First-principles data

According to optB86b-vdW, a sheet of rucklidgeite (PbBi2Te4) [R-3m] (2 layers) has a CBM depth below vacuum of 4.54 eV.
At the rSCAN level, an isolated sheet of 1T-hafnium(IV) selenide [P-3m1] (2 layers) shows a CBM depth below vacuum of 5.09 eV.